First-principles data

beta-InSe in P63/mmc | SevenNet-0+D3(BJ) (machine-learned potential) | ΔHf -0.5 eV per atom; vs experiment: InSe (rhombohedral, R3m): formation enthalpy = -118 kJ/mol, or -0.6115 eV/atom (298 K)
Föppl-structure lithium peroxide | PBE+D3(BJ) | ΔHf -1.5 eV per atom; vs experiment: formation enthalpy = -636 kJ/mol for Li2O2, or -1.65 eV/atom (hexagonal)
Ba7Ga4As9 in Pmmn | r2SCAN (remark: doubtful: it includes the strain energy of another functional's geometry) | ΔHf -1.1 eV per atom
In2GaAsP2 in Cc | r2SCAN+D3(BJ) | ΔHf -0.4 eV per atom
VCrBr5Cl, 2D form | MS2 (remark: doubtful: it includes the strain energy of another functional's geometry) | ΔHf -1.2 eV per atom
MnCrIr6Si8 in R3 | PET-OMat-S (machine-learned potential) | ΔHf -0.5 eV per atom
Li2TaNbO6 in R3 | rSCAN (remark: doubtful: it includes the strain energy of another functional's geometry) | ΔHf -2.9 eV per atom
MoIrO4 in P21/c | PBEsol | ΔHf -1.4 eV per atom
NiPtGeSi in Pmn21 | PBEsol | ΔHf -0.5 eV per atom
TaWMoS6 in Cm, 2D form, number of layers: 1 | SevenNet-l3i5 (machine-learned potential) (remark: doubtful: it includes the strain energy of another functional's geometry) | ΔHf -0.9 eV per atom
Al3InGa4Sb8 in P1 | MACE-MPA-0 (machine-learned potential) | ΔHf -0.2 eV per atom
In5NP3As in Imm2 | r2SCAN | ΔHf -0.2 eV per atom
GeSi9 in Cm | PET-MAD-S 1.6 (machine-learned potential) | ΔHf 0.0 eV per atom
chalcopyrite zinc tin arsenide | rSCAN (remark: doubtful: it includes the strain energy of another functional's geometry) | ΔHf -0.3 eV per atom; vs experiment: formation enthalpy = -58.6 kJ/mol
In2Ga2AlAs5 in Cm | r2SCAN (remark: doubtful: it includes the strain energy of another functional's geometry) | ΔHf -0.5 eV per atom
KNa2TaNb2O9 in Pm | r2SCAN | ΔHf -2.8 eV per atom
Sn2PbGe3Se6, sheet | PBE+SOC (remark: doubtful: it includes the strain energy of another functional's geometry) | ΔHf -0.3 eV per atom
NaLiTaNbO6 in R3 | MACE-MPA-0 (machine-learned potential) | ΔHf -2.7 eV per atom
Sb2SSeTe in P2_1/m | r2SCAN (remark: doubtful: it includes the strain energy of another functional's geometry) | ΔHf -0.2 eV per atom
Mg2CdZnS4 in P3m1 | RPBE (remark: doubtful: it includes the strain energy of another functional's geometry) | ΔHf -1.1 eV per atom
Sc2BC2 in I4/mmm | PET-OMat-S (machine-learned potential) | ΔHf -0.6 eV per atom
Hf2Ti3CN4 in R-3m | r2SCAN+D3(BJ) | ΔHf -1.8 eV per atom
WSeS in C2/m, sheet, 1 layer | rev-vdW-DF2 | ΔHf -0.7 eV per atom
HfTaSe4 in C2/m | LDA | ΔHf -1.1 eV per atom